| compound | symmetry | theory | remark | heat of formation [eV/atom] |
|---|---|---|---|---|
| Cs2CaI4 | I4/mmm | HSE | - | -1.83 |
| Fe10Ga5Sn | Immm | SevenNet-l3i5 (machine-learned potential) | - | -0.12 |
| Sc2ZrCoCu2Al3 | Amm2 | DFT-LDA | doubtful: it includes the strain energy of another functional's geometry | -0.49 |
| TaRhNi4 | F-43m | r²SCAN | - | -0.28 |
| As5P3 | P1 | DFT-LDA | doubtful: it relaxed to a cell whose proportions differ from the given one's by over 8% | 0.08 |
| V2Ni13 | P-1 | HSE | doubtful: it includes the strain energy of another functional's geometry | 0.07 |
| Sr3Zn2Sn4 | C2/m | r2SCAN+D3(BJ)-ATM | - | -0.60 |
| ordered Hf0.5Zr2.5AuN | I4/mmm | MS2 | doubtful: it includes the strain energy of another functional's geometry | -1.05 |